Simulation summary

## In4Ga4As5Sb3 (Amm2)
vdW-DF-cx results
calculated E<sub>gap</sub> (HOMO-LUMO): 0.000 eV

## mercury zinc telluride (HgZn<sub>2</sub>Te<sub>3</sub>) (Pm), substitutional Sb impurity at the Zn site (Sb<sub>Zn</sub>) (site 4 of 4), 1 out of 8
DFT-r2SCAN results
calculated E<sub>gap</sub> (HOMO-LUMO): 0.000 eV

## scandium silver cobalt fluoride (ScAg<sub>2</sub>CoF<sub>7</sub>) (Imma), substitutional Cl impurity at the F site (Cl<sub>F</sub>) (next to 1 Sc), 1 out of 28
DFT-HSE06 results
remark: not the ground state; doubtful
calculated E<sub>gap</sub> (HOMO-LUMO): 3.188 eV

## antiperovskite Ba<sub>3</sub>OSn
vdW-DF results
calculated E<sub>gap</sub> (HOMO-LUMO): 0.000 eV

## In3As2Sb (P63mc), Sn substituting for As (site 1 of 2), 1 in 12
mBEEF results
calculated E<sub>gap</sub> (HOMO-LUMO): 0.000 eV

## AsGeW (C2/m), neutral Ge vacancy (V<sub>Ge</sub>), 36 atoms/cell
DFT-HSE06 results
remark: doubtful: the moment doesn't fit the electron count, so bands are partly filled on this k-mesh
calculated E<sub>gap</sub> (HOMO-LUMO): 0.000 eV
net spin magnetisation per cell: 0.753 μ_B
maximum local spin moment: 0.533 μ_B

## AgCuF6 (R-3), Au substituting for Cu, 1 in 4
DFT-PBEsol results
calculated E<sub>gap</sub> (HOMO-LUMO): 0.000 eV

## LaAsS (Pnma), Se substituting for S, 1 in 8
rVV10 results
calculated E<sub>gap</sub> (HOMO-LUMO): 0.000 eV

## calcium gold silver nitride (Ca<sub>4</sub>AuAgN<sub>2</sub>) (Pm), neutral Ca vacancy (V<sub>Ca</sub>) (site 1 of 4), 32 atoms/cell
DFT-r2SCAN results
calculated E<sub>gap</sub> (HOMO-LUMO): 0.000 eV

## Mg2CdHgTe4 (P3m1), In substituting for Hg, 1 in 4
DFT-HSE06 results
calculated E<sub>gap</sub> (HOMO-LUMO): 0.000 eV

## Pt<sub>2</sub>SSe<sub>5</sub>Sn (P3m1), substitutional P impurity at the S site (P<sub>S</sub>), 1 out of 4
HLE16 results
calculated E<sub>gap</sub> (HOMO-LUMO): 0.000 eV

## MgCdIn4O8 (C2/m), Ge substituting for In (6-fold site), 1 in 8
DFT-PBEsol results
calculated E<sub>gap</sub> (HOMO-LUMO): 0.000 eV

## BiCs<sub>4</sub>Rb<sub>2</sub>Sb (P-6m2)
DFT (LDA) results
calculated E<sub>gap</sub> (HOMO-LUMO): 0.000 eV

## chalcopyrite As<sub>2</sub>CdGe
DFT-r2SCAN results
calculated E<sub>gap</sub> (HOMO-LUMO): 0.072 eV

## TiS2 (I41/amd), C substituting for S, 1 in 16
DFT-r2SCAN results
calculated E<sub>gap</sub> (HOMO-LUMO): 0.000 eV

## Cs3KAg2Sb2 (Pm), Hg substituting for Ag, 1 in 8
SOGGA results
calculated E<sub>gap</sub> (HOMO-LUMO): 0.000 eV

## BaWO4 (C2/c), Ge substituting for W, 1 in 4
DD-RSH-CAM results
calculated E<sub>gap</sub> (HOMO-LUMO): 5.082 eV
net spin magnetisation per cell: 2 μ_B
maximum local spin moment: 0.829 μ_B

## Al<sub>4</sub>AsInSb<sub>4</sub> (R3m), substitutional Mg impurity at the In site (Mg<sub>In</sub>), 1 out of 4
DFT-HSE06 results
calculated E<sub>gap</sub> (HOMO-LUMO): 0.000 eV

## cadmium tin oxide (CdSn<sub>3</sub>O<sub>4</sub>) (P2<sub>1</sub>/m), substitutional F impurity at the O site (F<sub>O</sub>) (site 1 of 4), 1 out of 16
DFT-r2SCAN results
calculated E<sub>gap</sub> (HOMO-LUMO): 0.000 eV

## indium gallium aluminum antimonide (In<sub>3</sub>Ga<sub>2</sub>AlSb<sub>6</sub>) (Pm), substitutional As impurity at the Sb site (As<sub>Sb</sub>) (next to 1 Ga and 3 In), 1 out of 12
DFT-PBEsol results
calculated E<sub>gap</sub> (HOMO-LUMO): 0.000 eV

## magnesium boride (MgB<sub>4</sub>) (Pnma), substitutional Lu impurity at the Mg site (Lu<sub>Mg</sub>), 1 out of 8
TPSS results
calculated E<sub>gap</sub> (HOMO-LUMO): 0.000 eV

## ordered Hg<sub>0.875</sub>Zn<sub>0.125</sub>Te (Pm), substitutional P impurity at the Te site (P<sub>Te</sub>) (site 4 of 8), 1 out of 16
DFT-HSE06 results
calculated E<sub>gap</sub> (HOMO-LUMO): 0.000 eV

## sillimanite (Al<sub>2</sub>O<sub>5</sub>Si), substitutional Li impurity at the Al site (Li<sub>Al</sub>) (4-fold site), 1 out of 8
DD-r2SCANH results
calculated E<sub>gap</sub> (HOMO-LUMO): 4.806 eV
net spin magnetisation per cell: 2 μ_B
maximum local spin moment: 0.757 μ_B

## graphite (C) (P63/mmc), Cl substituting for C (site 2 of 2), 1.56% Cl
r2SCAN+rVV10 results
calculated E<sub>gap</sub> (HOMO-LUMO): 0.000 eV